Calculated properties

Task: estimate the r2SCAN result for AlInMgO4 in R3m (-1% strain applied along the [0001] axis).
Answer: energy relative to the unstrained cell 0.834 meV/atom and uniaxial stress, positive in tension -2.166 GPa

Q: What does TPSS give for Pt5Rh in Cmmm?
A: The density of states within about 0.2 eV of the Fermi level is 1.851 states/eV per atom.

Q: What does r²SCAN+rVV10 give for B1 CdO?
A: The density of states within about 0.4 eV of the Fermi level is 0.261 states/eV per atom.

Q: What does r2SCAN give for RhNaF6 in R-3?
A: The volume is 13.1 Å³ per atom.